Calculations on Cs2ThO3 (space group C2/m) with r2SCAN+rVV10, for its lowest face yield a surface energy of 0.50 J/m2 and an E_vac − E_VBM for this surface of 3.08 eV.
With r2SCAN+rVV10, for its lowest face, we obtain for ordered Rb0.5Na0.25Li0.25YbI3 (space group C2/m) a surface energy of 0.08 J/m2 and an E_vac − E_VBM for this surface of 3.83 eV.
Calculations on ZrCl4 (space group P21212) with r2SCAN+rVV10, for its lowest face yield a surface energy of 0.11 J/m2 and an E_vac − E_VBM for this surface of 8.10 eV.
Calculations on La4IrCu2Si3HCl (space group P3m1) with PBEsol, for its lowest face yield a surface energy of 0.42 J/m2 and a work function of 3.49 eV.
With r2SCAN, for its lowest face, we obtain for BaSc31S32 (space group P4/mmm) a surface energy of 0.35 J/m2.
With PBEsol, for its lowest face, we obtain for NaSc7N7 (space group P4/mmm) a surface energy of 0.23 J/m2 and a work function of 3.49 eV.
With PBEsol, for its lowest face, we obtain for Hf3Sn2C2 (space group P-3m1) a surface energy of 0.78 J/m2 and a work function of 5.01 eV.
Calculations on Ta8N13 (space group Pmm2) with r2SCAN, for its lowest face yield a surface energy of 1.30 J/m2 and a work function of 3.80 eV.
Calculations on KY4Th3As6Te2 (space group R-3m) with r2SCAN, for its lowest face yield a surface energy of 0.49 J/m2 and a work function of 0.78 eV.
Calculations on alpha-Ti2O3 with r2SCAN, for its lowest face yield a surface energy of 1.26 J/m2 and a work function of 2.93 eV. As measured, Ti2O3 (R-3c) has a work function of 3.9 eV (single crystal, (10-12) face, UHV cleaved).
With PBEsol, for its lowest face, we obtain for Sc7SnN7 (space group P4/mmm) a surface energy of 0.26 J/m2 and a work function of 3.65 eV.
Calculations on ordered Cs0.5Rb0.5Hf2Zr2N5 (space group P2/m) with r2SCAN, for its lowest face yield a surface energy of 0.09 J/m2 and a work function of 2.34 eV.